Computed values

formula  space group  method  remark  net magnetic moment [μB per atom]
IrSCl  Pmmn, #59  r²SCAN+rVV10  -  0.00
PtYAs  F4̄3m, #216  r2SCAN meta-GGA  -  0.00
LiCl  Pm-3m  r²SCAN+rVV10  -  0.00
Al₂NiCa  Cmcm, #63  r2SCAN meta-GGA  -  0.00
TcYSi  P4/nmm, #129  GGA-PBEsol  -  0.00
GeSbAs  Pnma  r2SCAN meta-GGA  -  0.00
Tl4Hg3F4  Pmm2  optB86b-vdW  -  0.00
MgLi₃B₄  P6̄m2, #187  r2SCAN meta-GGA  -  0.00
In3Sn4P3S4  P1  r2SCAN meta-GGA  -  0.00
RhBe5  F-43m  r2SCAN meta-GGA  -  0.00
PdMgTb₂  Fm3̄m, #225  r2SCAN meta-GGA  4f moments left out  0.00
CaHf2S4  P2/m  r²SCAN+rVV10  -  0.00
CaOHI  P6₃mc, #186  r²SCAN+rVV10  -  0.00
BiRb₂Cl₃F₂  Pm, #6  r²SCAN+rVV10  -  0.00
Hg₅Cl₄  C2/m, #12  r2SCAN meta-GGA  -  0.00
RhCa₂LiH₆  Fm3̄m, #225  r2SCAN meta-GGA  -  0.00
RhBa₂H₄  I4/mmm, #139  r2SCAN meta-GGA  -  0.00
TcWSb  F4̄3m, #216  optB86b-vdW  -  0.00
Y3Co3Si7  Amm2  r2SCAN meta-GGA  -  0.00
LaCuSi3  I4mm  DFT-LDA  -  0.00
AlLa  Cmcm, #63  r2SCAN meta-GGA  -  0.00
Sn₄KRb  Cm, #8  r2SCAN meta-GGA  -  0.00
LiCu₂BF₈  P2₁/c, #14  r²SCAN+rVV10  -  0.00
InNbZrC  P6̄m2, #187  r2SCAN meta-GGA  -  0.00
Ni2ZrAl  Fm-3m  r2SCAN meta-GGA  -  0.00
TlPdZrLi  F4̄3m, #216  r²SCAN+rVV10  -  0.00
ScTlBr₂F₂  P4/mmm, #123  r2SCAN meta-GGA  -  0.00
CdLi₄N₂  R3m, #160  r²SCAN+rVV10  -  0.00
RbK2TbCl6  R3  r2SCAN meta-GGA  4f moments left out  0.00
HfRbF₅  Cmce, #64  r2SCAN meta-GGA  -  0.00
ScC₂O₃  P1̄, #2  r²SCAN+rVV10  -  0.00
AlSbTe  Pnma, #62  r2SCAN meta-GGA  -  0.00